Simulation summary

With HSE06-D3(BJ)//r²SCAN+rVV10, we obtain for the etch step (*O)SiF3 + HCOOH(g) → *OH + SiF3(OCHO)(g) (HCOOH breaking the last Si-O back bond; once the site has reacted with 2 HF) on a-SiO₂ with 4.1 surface OH sites per nm² (at the Si that starts bonded to F at 1.56, F at 1.57, F at 1.57 and O at 1.60 Å, whose 1.60 Å bond breaks, 1.45 nm² cell) (remark: one patch of a glass that a learned potential made; one site of one small amorphous model; the saddle covers only a later part of the step; the surface is metastable, as it has a lower form) a calculated thin-slab bandgap (transition state, surface states included) of 7.40 eV.
Calculations on CH2 adsorbed on Co/Si-terminated CoSi(100) precovered with 9.4 SiCl per nm² (1.17 nm² cell) with r²SCAN+rVV10//rev-vdW-DF2 (remark: the same calculation in rev-vdW-DF2 missed its lab check on clean surfaces; the layer rearranges into a higher form than its reference, and a lower one may exist; the slab's lower magnetic state isn't used) yield a formation energy referenced to gas-phase CH₄ and H₂ of 1.73 eV and a change in adsorption energy relative to the clean surface (positive = weaker binding) of 0.85 eV.